Calculated properties

| Formula | Space group | System | Theory | Remark | Result |
|---|---|---|---|---|---|
| Mg2SnAs2Se | I-4m2 | temperature: 300 | r2SCAN | - | LTC in the direction of easiest heat flow at 300 K from the phonon Boltzmann equation at the r2SCAN level 17.25 W m-1 K-1; lattice contribution to the thermal conductivity at 300 K (directional average, single isotope per element, r2SCAN + BTE) 15.15 W m-1 K-1; r2SCAN BTE 4ph share of heat-carrying phonon scattering at T = 300 K 11.9 %; phonon mean free path at which the normalized cumulative κL reaches 0.5 (BTE with r2SCAN, T = 300 K) 113.2 nm; lattice thermal conductivity along the a axis at 300 K from the Boltzmann transport equation with r2SCAN 17.25 W m-1 K-1; lattice contribution to the thermal conductivity along b at 300 K (Boltzmann transport, r2SCAN meta-GGA) 17.25 W m-1 K-1 |
| monoclinic Ni4SiB | P2_1/m, #11 | - | r2SCAN | - | atomic volume 9.8 Å³ per atom |
| tetragonal Ba2RbSiO4F | I4/mcm, #140 | - | HSEsol | - | calculated E_gap 6.17 eV |
| cubic Sn3Li8Na4Sb | Pm-3m, #221 | - | r2SCAN | - | transparency bandwidth above the lowest plasmon energy 0.67 eV; hyperbolic window width ΔE 0.00 eV; C* value in CIELAB colour space 29; L* 44; redness (a*) -6; b* -29 |
| rhombohedral Y6Li2N7 | R-3, #148 | - | r2SCAN | - | net magnetization 0.00 μB per atom |
| trigonal Al4Be6Si8C11N4 | P3m1, #156 | - | r2SCAN | - | r2SCAN electronic dielectric constant 5.98 |
| tetragonal Th3CrLu2O12 | P-42m, #111 | temperature: 300 | r2SCAN | - | LTC in the direction of easiest heat flow at 300 K from the phonon Boltzmann equation at the r2SCAN level 6.83 W m-1 K-1; lattice contribution to the thermal conductivity at 300 K (directional average, single isotope per element, r2SCAN + BTE) 5.45 W m-1 K-1; r2SCAN BTE 4ph share of heat-carrying phonon scattering at T = 300 K 9.2 %; phonon mean free path at which the normalized cumulative κL reaches 0.5 (BTE with r2SCAN, T = 300 K) 19.4 nm; lattice thermal conductivity along the a axis at 300 K from the Boltzmann transport equation with r2SCAN 6.83 W m-1 K-1; lattice contribution to the thermal conductivity along b at 300 K (Boltzmann transport, r2SCAN meta-GGA) 6.83 W m-1 K-1 |
| tetragonal Sn2ZnBeAs4(102) slab | I-4, #82 | - | r2SCAN | - | γ_surf 0.78 J/m2 |
| cubic Fe3ReSi4 | Im-3m, #229 | - | r2SCAN | - | density 8.75 g/cm³; decomposition energy ΔEd (compound minus competing phases) 161 meV atom⁻¹; E_coh 5.18 eV per atom; total DOS at the Fermi energy 0.39 per eV per atom |
| rhombohedral indium(III) hydride (InH3) | R-3c, #167 | - | r2SCAN | - | net magnetization 0.00 μB per atom |
| tetragonal ReNb5Ti4 | P4/m, #83 | - | anisotropic Eliashberg theory in r2SCAN | - | superconducting transition temperature from anisotropic Eliashberg theory with the r2SCAN functional 11.6 K |
| orthorhombic V2TiB2N(001) slab | Pmmn, #59 | - | r2SCAN | - | γ_surf 1.42 J/m2 |
| rhombohedral AlBe16Pd4Li3 | R3m, #160 | - | r2SCAN | - | r2SCAN resistivity of a square wire of width 8 nm at 300 K, including any spin-orbit correction 41.8 μΩ·cm; r2SCAN Drude scattering time τ of electrons at 300 K, including any SOC correction 19.7 fs; phonon-limited resistivity at 77 K from the Ziman formula (r2SCAN, including any spin-orbit correction) 0.99 μΩ·cm; plasma frequency ωp (r²SCAN, with any spin-orbit correction) 3.74 eV; phonon-limited TCR at 300 K 0.497 % per K; resistivity along the most resistive direction divided by that along the least resistive (r²SCAN, any spin-orbit correction included) 1.04 |
| GeAs4 | R-3m | - | r2SCAN+rVV10 | - | heat of formation 0.14 eV per atom |
| AuVO3 | Imma | carriers: holes | HSE06 | or more | mh* in the heaviest direction (HSE06) 50 m_e |
| tetragonal SnGa2MgAs4(001) slab | I-42m, #121 | - | r2SCAN+rVV10 | - | γ_surf 0.92 J/m2 |